Computed values

When the point defect Na_C in C (space group Fd-3m, #227) (charge -2, spin 1/2, about C3v symmetry, nucleus: C with 3 C at 1.47 Å and 1 Na at 1.86 Å, with the most spin) is calculated with PBEsol on HSE06 geometries (remark: not a gapped ground state in this method), the isotropic ¹³C hyperfine coupling constant is 23.6 MHz, the dipolar ¹³C hyperfine coupling constant T (A∥ = a_iso + 2T) is 35.3 MHz and the site spin magnetisation (Voronoi-cell integration) is 0.280 electrons.

When a vanadium-on-silicon substitution paired with interstitial carbon in 4H-SiC (4H polytype, charge +1, spin 1, on the quasi-cubic site of Si, about C3v symmetry, nucleus: C with 1 C at 1.32 Å and 3 Si at 1.92 Å, 3.07 Å from the atom with the most spin) is calculated with r²SCAN on HSE06 geometries (remark: the ground state is unsure; in a test radical the isotropic part was over 25% off the all-electron value), the isotropic ¹³C hyperfine coupling constant is -1.38 MHz and the dipolar ¹³C hyperfine coupling constant T (A∥ = a_iso + 2T) is -1.90 MHz.